DFT results

r2SCAN+rVV10 run on film of LaTe(100) (Fm3̄m) on Ba₂HfS₄(001) (I4/mmm) (remark: this method failed a lab check: work of separation) finished: interface separation energy = 0.523 J m⁻²
r2SCAN+rVV10 run on P-3m1 Ge2Sb2Te5(0001) on C2/c GdNbO4(010) finished: interface separation energy = 0.346 J m⁻², shortest nearest-neighbor distance across the interface = 3.14 Å, potential step due to the interface dipole = -0.190 eV
r2SCAN+rVV10 run on Pnma Sb2S3(100) on I41/a BaMoO4(001) finished: interface separation energy = 0.289 J m⁻², shortest nearest-neighbor distance across the interface = 2.75 Å, potential step due to the interface dipole = 0.199 eV
r2SCAN+rVV10 run on film of TaAs(001) (I4₁md) on V₃Si(100) (Pm3̄n), coincidence cell 2 finished: interface separation energy = 2.43 J m⁻², shortest nearest-neighbor distance across the interface = 2.42 Å, contact potential difference = -0.0426 eV
r2SCAN+rVV10 run on film of Hf₅Te₄(110) (I4/m) on Au(100) (Fm3̄m), coincidence cell 3 finished: interface separation energy = 1.75 J m⁻², shortest nearest-neighbor distance across the interface = 2.76 Å, contact potential difference = -1.67 eV
r2SCAN+rVV10 run on Fm-3m ZrC(100) on Pbam Bi2Al4O9(010) (remark: this method failed a lab check: work of separation) finished: interface separation energy = 0.447 J m⁻²
r2SCAN+rVV10 run on P6/mmm ThNi2(10-11) on P-6m2 WC(10-11) finished: interface separation energy = 3.90 J m⁻², shortest nearest-neighbor distance across the interface = 1.98 Å, contact potential difference = -0.772 eV
r2SCAN+rVV10 run on film of CdS(101̄0) (P6₃mc) on BaS₃(101) (P4̄2₁m), coincidence cell 2 finished: interface separation energy = 0.600 J m⁻², shortest nearest-neighbor distance across the interface = 2.64 Å, potential step due to the interface dipole = 1.25 eV
r2SCAN+rVV10 run on film of IrGe₄(0001) (P3₁21) on YMg(111) (Pm3̄m) finished: interface separation energy = 3.36 J m⁻², shortest nearest-neighbor distance across the interface = 2.62 Å, contact potential difference = 1.81 eV
r2SCAN+rVV10 run on R-3m GeSb2Te4(0001) on Fd-3m Si(100), fit 4 finished: interface separation energy = 1.09 J m⁻², shortest nearest-neighbor distance across the interface = 2.50 Å, potential step due to the interface dipole = 0.607 eV
r2SCAN+rVV10 run on film of SrZrO₃(110) (Pm3̄m) on BaSnO₃(110) (Pm3̄m), coincidence cell 3 finished: interface separation energy = 1.84 J m⁻², shortest nearest-neighbor distance across the interface = 2.03 Å, potential step due to the interface dipole = -0.254 eV
r2SCAN+rVV10 run on film of Ca₂Ge(011) (Pnma) on BaF₂(110) (Fm3̄m) finished: interface separation energy = 1.05 J m⁻², shortest nearest-neighbor distance across the interface = 2.25 Å, potential step due to the interface dipole = 1.83 eV
r2SCAN+rVV10 run on film of NbAs(103) (I4₁md) on YCu₅(101̄0) (P6/mmm) finished: interface separation energy = 2.40 J m⁻², shortest nearest-neighbor distance across the interface = 2.22 Å, contact potential difference = 1.44 eV
r2SCAN+rVV10 run on film of Ag(100) (Fm3̄m) on YPO₄(100) (I4₁/amd), coincidence cell 2 (remark: this method failed a lab check: work of separation) finished: interface separation energy = 0.665 J m⁻²
r2SCAN+rVV10 run on film of CaNb₂O₆(110) (Pbcn) on Si(100) (Fd3̄m), coincidence cell 3 finished: interface separation energy = 1.13 J m⁻², shortest nearest-neighbor distance across the interface = 1.66 Å, potential step due to the interface dipole = -0.580 eV
r2SCAN+rVV10 run on film of CdZnTe₂(001) (P4̄m2) [zincblende (100)] on Cu₂HgSiTe₄(001) (I4̄2m) finished: interface separation energy = 0.842 J m⁻², shortest nearest-neighbor distance across the interface = 2.55 Å, potential step due to the interface dipole = 0.543 eV